Within RPBE on r²SCAN+rVV10 geometries, a wurtzite-phase Al$_{0.67}$Sc$_{0.33}$N(0001) layer between two platinum (111) contacts held at the same potential (8 cation planes thick, ordered alloy with zigzag chains of the rarer cation, fcc Pt strained to fit the film, abrupt single-domain model, with 1 N removed and 1 O added for each outermost cation at its top interface, polarized toward the top interface) (remark: not checked against measurements; includes any change in the interface's reconstruction) is found to have an energy change from the stoichiometric interface, relative to N$_{2}$ and O$_{2}$ at 0 K, uncorrected of -2.91 eV per N replaced.